GGA-PBEsol run on LiLaSn2 intermetallic (#63), La-site Lu, x_Lu = 25% (remark: doubtful: this method may have relaxed the cell to another structure than the given one) finished: density of states within about 0.4 eV of the Fermi energy = 0.326 states/eV per atom
HSE run on YbAg2Si2 (I4/mmm), Pb substituting for Ag, 1 in 10 (remark: doubtful) finished: density of states within about 0.4 eV of the Fermi energy = 0.225 states/eV per atom